Simulation summary

Formula; System; Theory; Remark; Result
Mg_Ga + H near the interface of amorphous Al2O3 on amorphous InGaZnO4; z = 2.3 Å into amorphous InGaZnO4, with z = 0 at interface 1; r²SCAN; "one site in one model; this method missed its lab check"; "O–H interatomic distance, q = 0 0.981 Å; ω_e of the O-H stretch, charge state 0 3435 cm^-1; anharmonic O–H stretch-mode frequency at charge state 0 3172 cm^-1; harmonic O–D stretching frequency, charge state 0 2501 cm^-1; anharmonic O-D stretching frequency, charge state 0 2363 cm^-1"
V_O+2H near the interface of a-SiO2 on a-InGaZnO4 (model 2); z = 0.4 Å into amorphous SiO2, with z = 0 at interface 1; r²SCAN; "one site in one model; the passivant doesn't stay bonded at the defect; its depth differs with its charge; this method missed its lab check"; "O–H interatomic distance, q = +4 0.971 Å; ω_e of the O-H stretch, charge state +4 3678 cm^-1; anharmonic O–H stretch-mode frequency at charge state +4 3501 cm^-1; harmonic O–D stretching frequency, charge state +4 2678 cm^-1; anharmonic O-D stretching frequency, charge state +4 2583 cm^-1"
a regular Si-Si bond with added H and OH near the interface of nitrided SiO2 on Si(001); 1.2 Å into the Si from interface 1; r²SCAN; "one site in one model; this method missed its lab check"; "O–H interatomic distance, q = 0 0.964 Å; ω_e of the O-H stretch, charge state 0 3767 cm^-1; anharmonic O–H stretch-mode frequency at charge state 0 3595 cm^-1; harmonic O–D stretching frequency, charge state 0 2742 cm^-1; anharmonic O-D stretching frequency, charge state 0 2651 cm^-1"
Sn on In's site with added H near the interface of amorphous Al2O3 on amorphous In3GaZn2O8; 0.0 Å into the amorphous Al2O3 from interface 1; r²SCAN; "one site in one model; this method missed its lab check"; "O–H interatomic distance, q = +2 0.974 Å; ω_e of the O-H stretch, charge state +2 3608 cm^-1; anharmonic O–H stretch-mode frequency at charge state +2 3410 cm^-1; harmonic O–D stretching frequency, charge state +2 2626 cm^-1; anharmonic O-D stretching frequency, charge state +2 2522 cm^-1"
V_O + 2 H near the a-HfO2/a-InGaZnO4 interface; z = 5.7 Å into amorphous HfO2, with z = 0 at interface 1; r²SCAN; "one site in one model; the passivant doesn't stay bonded at the defect; this method missed its lab check"; "O–H interatomic distance, q = +4 0.988 Å; ω_e of the O-H stretch, charge state +4 3223 cm^-1; anharmonic O–H stretch-mode frequency at charge state +4 2864 cm^-1; harmonic O–D stretching frequency, charge state +4 2346 cm^-1; anharmonic O-D stretching frequency, charge state +4 2160 cm^-1"
Mg_In + H near the interface of amorphous HfO2 on amorphous In3GaZn2O8; z = 3.2 Å into amorphous In3GaZn2O8, with z = 0 at interface 1; r²SCAN; "one site in one model; this method missed its lab check"; "O–H interatomic distance, q = 0 0.986 Å; ω_e of the O-H stretch, charge state 0 3342 cm^-1; anharmonic O–H stretch-mode frequency at charge state 0 3051 cm^-1; harmonic O–D stretching frequency, charge state 0 2433 cm^-1; anharmonic O-D stretching frequency, charge state 0 2281 cm^-1"
an O vacancy with added H and F near the interface of amorphous Al2O3 on amorphous InGaZn4O7; 0.2 Å into the amorphous Al2O3 from interface 1; r²SCAN; "one site in one model; this method missed its lab check"; "O–H interatomic distance, q = +2 0.986 Å; ω_e of the O-H stretch, charge state +2 3310 cm^-1; anharmonic O–H stretch-mode frequency at charge state +2 2995 cm^-1; harmonic O–D stretching frequency, charge state +2 2410 cm^-1; anharmonic O-D stretching frequency, charge state +2 2245 cm^-1"
O dangling bond (backed by one Si) with added H near the interface of SiO2 on Si0.75Ge0.25(110) strained to Si; z = 5.8 Å into amorphous SiO2, with z = 0 at interface 1; r²SCAN; "one site in one model; this method missed its lab check"; "O–H interatomic distance, q = 0 0.959 Å; ω_e of the O-H stretch, charge state 0 3857 cm^-1; anharmonic O–H stretch-mode frequency at charge state 0 3689 cm^-1; harmonic O–D stretching frequency, charge state 0 2808 cm^-1; anharmonic O-D stretching frequency, charge state 0 2718 cm^-1"
Ga dangling bond (backed by two As and one O) with added OH near the interface of Al2O3 on cation-terminated In0.5Ga0.5As(001); interface 1 (cation-terminated upper (001) face of In0.5Ga0.5As under Al2O3), 0.4 Å into In0.5Ga0.5As; r²SCAN; "one site in one model; this method missed its lab check"; "O–H interatomic distance, q = 0 0.967 Å; ω_e of the O-H stretch, charge state 0 3692 cm^-1; anharmonic O–H stretch-mode frequency at charge state 0 3490 cm^-1; harmonic O–D stretching frequency, charge state 0 2688 cm^-1; anharmonic O-D stretching frequency, charge state 0 2580 cm^-1"
V_O + 2 H near the a-HfO2/a-In2O3 interface; z = 6.5 Å into amorphous In2O3, with z = 0 at interface 1; r²SCAN; "one site in one model; the passivant doesn't stay bonded at the defect; this method missed its lab check"; "O–H interatomic distance, q = +4 0.966 Å; ω_e of the O-H stretch, charge state +4 3732 cm^-1; anharmonic O–H stretch-mode frequency at charge state +4 3551 cm^-1; harmonic O–D stretching frequency, charge state +4 2717 cm^-1; anharmonic O-D stretching frequency, charge state +4 2620 cm^-1"
gaseous Hacac⁻; doublet, anion of: acetylacetone (enol); ωB97X-D3(BJ); "more diffuse functions might bind the anion more; the ion is at best metastable"; O-H bond distance 1.019 Å
O vacancy with added 2 H near the interface of amorphous HfO2 on monolayer WSe2; z = 2.0 Å into amorphous HfO2, with z = 0 at interface 1; r2SCAN+rVV10; "one site in one model; this method missed its lab check"; "O–H interatomic distance, q = +2 0.974 Å; ω_e of the O-H stretch, charge state +2 3521 cm^-1; anharmonic O–H stretch-mode frequency at charge state +2 3245 cm^-1; harmonic O–D stretching frequency, charge state +2 2563 cm^-1; anharmonic O-D stretching frequency, charge state +2 2418 cm^-1"
Si(001)/Si4O5N2 system; Si dangling bond (backed by three Si, a model of the Pb1 centre) with added OH near the interface, 1.1 Å from interface 2 on the Si side; r²SCAN; "one site in one model; this method missed its lab check"; "O–H interatomic distance, q = 0 0.970 Å; ω_e of the O-H stretch, charge state 0 3551 cm^-1; anharmonic O–H stretch-mode frequency at charge state 0 3289 cm^-1; harmonic O–D stretching frequency, charge state 0 2585 cm^-1; anharmonic O-D stretching frequency, charge state 0 2446 cm^-1"
O vacancy with added H near the amorphous HfO2/amorphous InGa3Zn2O8 interface; z = 1.0 Å into amorphous HfO2, with z = 0 at interface 1; r²SCAN; "one site in one model; the passivant doesn't stay bonded at the defect; this method missed its lab check"; "O–H interatomic distance, q = +3 0.984 Å; ω_e of the O-H stretch, charge state +3 3386 cm^-1; anharmonic O–H stretch-mode frequency at charge state +3 3110 cm^-1; harmonic O–D stretching frequency, charge state +3 2465 cm^-1; anharmonic O-D stretching frequency, charge state +3 2320 cm^-1"
Sn on Ga's site with added H near the interface of amorphous Al2O3 on amorphous InGa3Zn2O8; 2.2 Å into the amorphous InGa3Zn2O8 from interface 1; r²SCAN; "one site in one model; this method missed its lab check"; "O–H interatomic distance, q = +2 0.990 Å; ω_e of the O-H stretch, charge state +2 3266 cm^-1; anharmonic O–H stretch-mode frequency at charge state +2 2973 cm^-1; harmonic O–D stretching frequency, charge state +2 2378 cm^-1; anharmonic O-D stretching frequency, charge state +2 2224 cm^-1"
an O vacancy with added H and F near the interface of amorphous HfO2 on amorphous InGaZn4O7; 0.6 Å into the amorphous InGaZn4O7 from interface 1; r²SCAN; "one site in one model; this method missed its lab check"; "O–H interatomic distance, q = +2 0.975 Å; ω_e of the O-H stretch, charge state +2 3580 cm^-1; anharmonic O–H stretch-mode frequency at charge state +2 3384 cm^-1; harmonic O–D stretching frequency, charge state +2 2606 cm^-1; anharmonic O-D stretching frequency, charge state +2 2502 cm^-1"